{"formula": "free-standing slab model of the (010) surface of polar orthorhombic Pmn2_1 HfO2 containing 6 cation layers", "case": "indexed on a 3.4 × 5.1 × 3.8 Å cell, with 2 H2O taken up on each face per 26 Å² cell", "xc": "r2SCAN+rVV10", "remark": "not checked against measurements", "energy relative to the bulk monoclinic (P21/c) phase and free H2O at 0 K [meV per cation]": 124.9, "energy of the crystal that it was cut from relative to the bulk monoclinic (P21/c) phase [meV per cation]": 109.9}
{"formula": "a free-standing (100) film of 8 cation layers cut from tetragonal (P42/nmc) ZrO2", "case": "indexed on a 3.6 × 3.6 × 5.2 Å cell, with 5 H2O taken up on each face per 37 Å² cell", "xc": "r2SCAN on r2SCAN+rVV10 geometries", "remark": "not checked against measurements; it may have no barrier to the lower form; only metastable", "energy relative to the bulk monoclinic (P21/c) phase and free H2O at 0 K [meV per cation]": -138.1}
{"formula": "a free-standing (001) film of 2 cation layers cut from monoclinic (P21/c) Hf0.5Zr0.5O2", "case": "Hf and Zr in alternate planes, with 2 H2O taken up on each face per 27 Å² cell", "xc": "one-shot HSE06 on r2SCAN+rVV10 orbitals and geometries", "remark": "not checked against measurements", "energy relative to the bulk monoclinic (P21/c) phase and free H2O at 0 K [meV per cation]": 27.4}